Simulation summary

PBEsol + non-self-consistent spin-orbit coupling on rescaled r²SCAN geometries predicts that an isolated 1.09 nm thick (111) slab of RuSi [Pm-3m, no. 221] (atomic layers: 13, termination: Si on both faces) has a density of states at the Fermi level of 0.188 states/(eV atom).
HSE06 predicts that magnesium at an interstitial site in h-BN [P6_3/mmc, no. 194] (remark: this charge state isn't settled) has a distance from the Mg atom to its nearest neighbour, N (charge -1) of 2.07 Å.